cyclo[CH(CH2CH3)CH2CH2CH2CH2]* → cyclo[C(CH2CH3)CH2CH2CH2CH2]* + H* on Ru(10-15) | r2SCAN+rVV10//rev-vdW-DF2 (remark: the same calculation in rev-vdW-DF2 missed its lab check) | reaction barrier measured from the adsorbed reactant: 0.48 eV | Ea,app (from the gas-phase reactant): -0.90 eV
the reaction CHCCHCHCCH* → CHCCHCHCC* + H* on Mo(111) | r2SCAN+rVV10//rev-vdW-DF2 (remark: the same calculation in rev-vdW-DF2 missed its lab check) | reaction barrier measured from the adsorbed reactant: 0.57 eV | Ea,app (from the gas-phase reactant): -7.32 eV